Simulation summary

Within DFT (PBEsol), SrO3 (#41) is found to have a lowest optical phonon at the zone centre (negative if imaginary) of 58.28 cm⁻¹, a mean electronic relative permittivity of 3.103 and a long-wavelength refractive index (mean over directions) of 1.762.